DFT results

Within DFT-PBEsol, monoclinic Bi<sub>3</sub>GaO<sub>6</sub> [P2<sub>1</sub>/c] is found to have a formation energy of -1.3 eV/atom.
Zr substituting for Hf in Hf3Si [Pm-3n] (1 in 24) was studied in DFT-r2SCAN, where its density of states within about 0.4 eV of the Fermi level equals 1.022 states/eV per atom.
Within DFT-PBEsol, monoclinic V<sub>2</sub>NiSi<sub>2</sub> [C2/m] is found to have a density of states within about 0.4 eV of the Fermi level of 0.664 states/eV per atom.
Within rSCAN, P substituting for C (site 4 of 8) in TiSi3C4 [P3m1] (12.5% P) (remark: doubtful) is found to have a net spin moment of the cell of 0.014 μB and a largest spin moment on one atom of 0.106 μB.
orthorhombic BaAlInPo<sub>4</sub> [I222] was studied in DFT-PBEsol, where its electron effective mass equals 0.20 m_e.
Within HISS, a rhombohedral Cd<sub>2</sub>Zn<sub>2</sub>S<sub>3</sub>Se(11-20) slab [R3m] (slab thickness = 6.0 Å) (remark: doubtful: it includes the strain energy of another functional's geometry) is found to have a surface energy of 0.5 J/m2.
Ta<sub>Ca</sub> in hexagonal CaRh<sub>3</sub>Sn<sub>2</sub> [P6mm] (on 1 of 6 sublattice sites) was studied in DFT-r2SCAN, where its lattice constant a equals 5.727 Å, its lattice constant c equals 4.174 Å, its mean distance from the doped site to its 6 nearest neighbours equals 2.698 Å and its change in volume per atom equals -0.760 %.
Within PET-OMat-S (machine-learned potential), Zn<sub>Al</sub> in tetragonal Zr<sub>3</sub>In<sub>2</sub>Al [P4/mmm] (on 1 of 4 sublattice sites) is found to have a substitution energy of 0.5 eV.